CoCu2 in P-6m2, (11-20) surface, 7.4 Å film / r²SCAN+rVV10 / magnetic moment: 0.6 Bohr magnetons per atom
RuCoNiAl, (100)-cut slab, ~7 Å thick / DFT (r2SCAN) / magnetic moment: 0.9 Bohr magnetons per atom
Sc4AgCu in P4/mmm, no. 123 / r²SCAN+D3(BJ) / magnetic moment: 0.5 Bohr magnetons per atom
SrMgCuF8 in Cm / hybrid DFT (HSE06) / magnetic moment: 0.1 Bohr magnetons per atom